Within r2SCAN+U, PdCrF6 (R-3) is found to have a cell volume per atom of 12.0 Å3/atom. KCu2(SO4)2(OH)·H2O (Cm) was studied in r2SCAN shifted to the HSE06 gap, where its n (λ = 589 nm, E at 24° to c) equals 1.63, its refractive index at 589 nm for light polarized along b equals 1.67 and its index of refraction at 52° to the a-axis for a wavelength of 589 nm equals 1.75. MgAg7Ga2Sn2 (Cmmm) was studied in DFT-r2SCAN, where its hyperbolic spectral bandwidth Δ(ħω) equals 0.00 eV and its mean imaginary dielectric constant ε₂ due to interband transitions at wavelengths of 800 to 2500 nm equals 39. Within DFT-r2SCAN, CaPd3PtB (P6/mmm) is found to have an Im ε_inter at ħω = 3 eV of 12 and an Im ε_inter at ħω = 5 eV of 4.2.